First-principles data

Calculations on an F atom (bonded to 2 Hf of the surface) of reacted F2 (split into 2 × F (on Hf)) on bare monoclinic-phase HfO₂ (001) substrate (coverage 0.95 per nm²) with r²SCAN+rVV10 (remark: the surface is metastable, as it has a lower form; other products may be lower) yield a d_min(F_ads–Hf_surf) of 2.06 Å, a max. F-Hf bond length (adsorbate-substrate) of 2.17 Å and a height h above the top non-H atom of the adsorbate-free slab of 0.1 Å.